Calculated properties

BaGa4O7 (Pmn21), +1% biaxial strain in the (001) plane, other dimensions held by PBEsol => electron effective mass m* 0.33 mₑ
rhombohedral Au3La3Sb2AsH3 (R3) by SCAN (remark: doubtful: the gap is so narrow that the bands may be inverted) => electron effective mass m* 0.52 mₑ
monoclinic GaPO4 (C2/m), in the unit cell of GaVO4 by PBEsol => electron effective mass m* 0.26 mₑ
pyrochlore Pt2Lu2O7, (111) in-plane biaxial strain of -3.6% by mBJ => electron effective mass m* 1.28 mₑ
hexagonal SiHBr3 (P6_3) by MVS => electron effective mass m* 1.04 mₑ
rhombohedral ZnHgMg2Se4 (R3m) by vdW-DF-cx => electron effective mass m* 0.10 mₑ
orthorhombic MoTa2O8 (Cmm2) by SCAN (remark: doubtful) => electron effective mass m* 3.20 mₑ
monoclinic C2H6Hg2O6S2 (C2/c) by r²SCAN+D4 => electron effective mass m* 0.65 mₑ
rhombohedral Zn4MgSSe4 (R3m), under biaxial strain of +1.5% in the (10-10) plane, other dimensions fixed by r²SCAN => electron effective mass m* 0.15 mₑ
tetragonal CdCu2SiSe4 (I-42m) by PBEsol+D3(BJ) (remark: doubtful: the gap is so narrow that the bands may be inverted) => electron effective mass m* 0.05 mₑ
tetragonal TaZrScO6 (P4_2nm), [001]–[110] shear strain: +2.25% by mBEEF => electron effective mass m* 1.64 mₑ
rhombohedral MgGaInO4 (R3m), (0001) in-plane biaxial strain of -1.6% by LDA => electron effective mass m* 0.26 mₑ
orthorhombic C2N2S2Se (Pnma) by r²SCAN+D3(BJ) => electron effective mass m* 0.78 mₑ
trigonal Zn3STe2 (P3m1), uniaxially strained by -0.5% along [1-100] by PBEsol+D3 => electron effective mass m* 0.12 mₑ
monoclinic SnGeBi4Te8 (C2/m) by SCAN => electron effective mass m* 0.13 mₑ
trigonal MgCd5S3Se3 (P3m1) by r²SCAN+D3(BJ) => electron effective mass m* 0.15 mₑ